Computed values

PBEsol gives SrPb2Te3 [P-3m1] (remark: doubtful) a static permittivity of 45.3. r2SCAN+rVV10 predicts that a neutral missing Ni atom (site 1 of 2) in PtNi$_{2}$Ga [I-4m2] (32-atom supercell, elemental reference states) has a defect formation energy of 0.94 eV. r2SCAN+SOC predicts that Sc$_{4}$Pt$_{2}$AuAg [R-3m] has a density of states within about 0.4 eV of the Fermi level of 0.645 states/eV per atom. r2SCAN+rVV10 predicts that MoRhCo$_{2}$ [P3m1] has a net moment of 0.91 μB per atom. SevenNet-l3i5 (machine-learned potential) predicts that a neutral Na-on-Li antisite in Rb2NaLiTe2 [P-4m2] (24-atom cell, from the pure elements) has a defect formation energy of 0.08 eV. r2SCAN gives a Nb atom occupying a Ge lattice site in Fr$_{2}$GeP$_{2}$ [Ibam] (25% Nb doping) a theoretical gap between filled and empty levels of 0.505 eV. HSE06 gives the (001) CsHgBrI$_{2}$ surface [P2$_{1}$/m] (thickness t = 8.2 Å) a theoretical smallest direct gap of 3.483 eV. LDA gives wakefieldite (yttrium orthovanadate) a mean electron mass of 1.02 electron masses. TASK gives a neutral interstitial H atom in InGa$_{3}$Al$_{2}$N$_{6}$ [C222] (cell size N$_{atoms}$ = 24) a theoretical widest gap near the Fermi level of 2.674 eV and a theoretical gap between filled and empty levels of 0.000 eV. HSE06 predicts that a neutral Ar interstitial in Sr2Rh4AgSn3 [P-4m2] (30-atom cell, from the pure elements) (remark: doubtful: it includes the strain energy of another functional's geometry) has a defect formation energy of 4.90 eV. r2SCAN gives Ti$_{2}$CoAl [I4/mmm] a density of states within about 0.4 eV of the Fermi level of 0.831 states/eV per atom, a spin polarisation near the Fermi level of 17.18 % and a largest spin moment on one atom of 1.162 μB. HSE06 predicts that Te substituting for Se (next to 3 Cd and 1 Mg) in MgCd6ZnSe8 [P-42m] (1 in 16) has a substitution energy of 0.56 eV. PBEsol+D3(BJ) gives an Au atom occupying a Hg lattice site (site 3 of 3) in Hg$_{3}$Zn$_{3}$SeTe$_{5}$ [Pm] (1 of 6 replaced) (remark: doubtful: it includes the strain energy of another functional's geometry) a substitution energy of 1.00 eV. PET-OMAD-S+D3(BJ) (machine-learned potential) predicts that ordered BaGaAlSe$_{2.5}$S$_{1.5}$ [P1] has a shear modulus (Hill average) of 17.93 GPa, a Young's modulus (Hill average) of 45.83 GPa, a highest zone-centre vibration of the computed cell of 443.1 cm⁻¹, an energy of mixing from BaGaAlS4 and BaGaAlSe4 in the P4/nbm structure of 4.869 meV/atom, a Poisson's ratio (Hill average) of 0.278 and a longitudinal speed of sound in a polycrystal of 3.619 km/s. rVV10 predicts that Zr$_{2}$TiS$_{3}$Se$_{3}$ [Cm] has an energy of formation of -1.40 eV per atom. HSEsol gives the (11-20) TiCoSi$_{4}$ surface [R-3m] (thickness t = 3.6 Å) a theoretical band gap of 0.00 eV. LDA gives neutral interstitial Mg in ordered Mg$_{0.25}$Cd$_{0.625}$Zn$_{0.125}$S [Cm] (32-atom supercell, elemental reference states) (remark: doubtful: it includes the strain energy of another functional's geometry) a defect formation energy of 1.39 eV. In experiments on undoped AlN (zincblende, F-43m), the band gap is 5.4 eV (298 K). HSE06 gives Zr substituting for Al in AlN [F-43m] (1 in 27) a theoretical widest gap near the Fermi level of 4.297 eV and a theoretical gap between filled and empty levels of 0.000 eV. r2SCAN gives the (100) MnNi$_{3}$ surface [I4/mmm] (thickness t = 3.5 Å) (remark: not the ground state) a density of states within about 0.2 eV of the Fermi level of 1.000 states/eV per atom, a spin polarisation near the Fermi level of -67.00 % and a largest spin moment on one atom of 4.101 μB. HSE06 predicts that the (110) surface of Ni3ZnAl2 [P4/mmm] (8.1 Å film) has a work function of 4.81 eV. PET-OMat-S (machine-learned potential) gives SnSTe [Imma] a volume of 29.3 Å³ per atom. DD-PBE0 predicts that a neutral missing Al atom in CaAl$_{2}$S$_{2}$Se$_{2}$ [Cccm] (cell size N$_{atoms}$ = 56) has a theoretical widest gap near the Fermi level of 1.501 eV, a theoretical gap between filled and empty levels of 1.448 eV, a net spin moment of the cell of 1 μB and a largest spin moment on one atom of 0.472 μB. HSE06 predicts that the (111) Ti$_{3}$Sb surface [Pm-3m] (thickness t = 4.7 Å) (remark: doubtful: it includes the strain energy of another functional's geometry) has a surface energy of 1.51 J/m². HISS gives a nanosheet of La$_{2}$GeI$_{2}$ [P-3m1] (N = 2 layers) a theoretical smallest direct gap of 0.913 eV and a hole mass (harmonic mean over directions) of 0.610 m_e. PBEsol predicts that Sc substituting for Mg (4-fold site) in Mg2SiO4 [Cmc21] (1 in 12) (remark: doubtful: the moment doesn't fit the electron count, so bands are partly filled on this k-mesh) has a net spin moment of the cell of 0.708 μB and a largest spin moment on one atom of 0.398 μB. HSEsol predicts that BeZn3Se4 [I-42m] has a theoretical smallest direct gap of 2.788 eV. r2SCAN gives the (001) surface of BaNiGa2 [Cmcm] (10.6 Å film) a work function of 3.21 eV. r2SCAN+D4 gives the (010) InAl$_{2}$P$_{3}$ surface [Cc] (thickness t = 11.9 Å) a surface energy of 0.99 J/m². LDA predicts that FeZnSn2O6 [R3] has a density of states within about 0.4 eV of the Fermi level of 0.401 states/eV per atom, a spin polarisation near the Fermi level of -95.87 % and a largest spin moment on one atom of 3.657 μB. rev-vdW-DF2 predicts that La$_{2}$MoSTe$_{4}$ [Pm] has a density of 6.590 g/cm³, a mean distance to the nearest neighbour of 2.895 Å and a mean distance from Mo to its 5 nearest neighbours of 2.860 Å. r2SCAN+rVV10 predicts that a Si atom occupying an As lattice site (site 1 of 3) in ordered GaP$_{0.2}$As$_{0.6}$Sb$_{0.2}$ [R3m] (1 of 12 replaced) (remark: doubtful: the moment doesn't fit the electron count, so bands are partly filled on this k-mesh) has a net spin moment of the cell of 0.555 μB and a largest spin moment on one atom of 0.051 μB. r2SCAN predicts that Y8CuAu5Zn2 [I4/mmm] has a volume of 22.7 Å³ per atom.